According to GFN1-xTB (tight binding), Ti3Se5 in C2/c (+2.4% uniaxial strain along [010]) has a density of states within about 0.4 eV of the Fermi energy of 2.430 states/eV per atom.